Simulation summary

Compound	Symmetry	Theory	Result
K3BiP2S8	P212121	r2SCAN shifted to the HSE06 gap+SOC	long-wavelength refractive index 2.26; high-frequency dielectric constant ε_∞ 5.10; 589 nm refractive index 2.43; birefringence in the long-wavelength limit 0.076; 589 nm birefringence 0.121; direct absorption edge (α = 1 μm⁻¹) 2.69 eV
barium aluminum borate difluoride	P63/m	r2SCAN	mean atoms-in-molecules (AIM) charge on Ba 1.72 e; mean atoms-in-molecules (AIM) charge on Al 2.59 e; mean atoms-in-molecules (AIM) charge on B 2.42 e; mean atoms-in-molecules (AIM) charge on O -1.65 e; mean atoms-in-molecules (AIM) charge on F -0.89 e
CaCd4F10	I4/mmm	r2SCAN	electron density-of-states effective mass 0.50 m0; conduction-band effective DOS at 300 K 8.9e+18 per cm³; energy separation to the next conduction band 0.95 eV; hole effective mass 3.5 m0; m*_DOS,h 5.1 m0; effective valence band density of states (300 K) 2.9e+20 per cm³
Y3Cu3Ga8	C2/m	r2SCAN	worst-axis ρ_0λ 29.4 ×10⁻¹⁶ Ω m²
SrBiSe2F	P4/nmm	HSE06	calculated lowest direct bandgap 1.00 eV; calculated E_g (with SOC) 0.47 eV; calculated minimum direct band gap with spin-orbit coupling 0.47 eV
LaPt2Sb2	P4/nmm	r2SCAN	imaginary part of the interband dielectric function at 3 eV 11; imaginary part of the interband dielectric function at 5 eV 7.6
Ni2GaGe3	C2221	r2SCAN	shortest Ni–Ge bond length 2.46 Å; shortest Ni–Ga bond length 2.47 Å
CaBiO3	Pnma	r2SCAN	ω_p 1.74 eV; √⟨v_F²⟩ 3.05 ×10⁵ m/s; ρ_0λ product 53.4 ×10⁻¹⁶ Ω m²; lowest free-carrier plasma energy 0.53 eV; Drude plasma energy (maximum over directions) 2.89 eV; resistivity × MFP along the best axis 19.7 ×10⁻¹⁶ Ω m²
V2Mn	Cmcm	r2SCAN	N_3d(E_F) of V in states/(eV·V atom) 0.47; N_3d(E_F) of Mn in states/(eV·Mn atom) 0.29
CdS2O3·2H2O	P21/c	r2SCAN+rVV10 shifted to the HSE06 gap	direct absorption edge (α = 1 μm⁻¹) 4.99 eV; calculated absorption onset energy minus bandgap 0.17 eV; direct absorption edge (α = 10 μm⁻¹) 5.55 eV; direct absorption coefficient at 589 nm 0.00 per μm; ideal PCE at 0.5 μm absorber thickness (direct transitions only) 0.0 %
RbMnCoAs2	I-4m2	r2SCAN	Mn atomic magnetic moment μ(Mn) 3.32 μB; Co atomic magnetic moment μ(Co) -1.87 μB; As atomic magnetic moment μ(As) -0.14 μB
Ruddlesden–Popper GTOS	-	r2SCAN	magnitude of C_Q(Ti) 16.5 MHz; highest nuclear quadrupole resonance frequency of titanium 3.53 MHz; main component V_zz of the EFG tensor at S 0.97 ×10²¹ V/m²; η_Q(S) 0.01; magnitude of C_Q(S) 1.64 MHz; highest nuclear quadrupole resonance frequency of sulfur 0.818 MHz